r2SCAN+rVV10 predicts that tetragonal AgHg2AlTe4 (space group I-42m) (face: (0 0 1), rich: Te) has a surface energy of the lowest termination of (001) at the Te-rich limit of 0.24 J/m².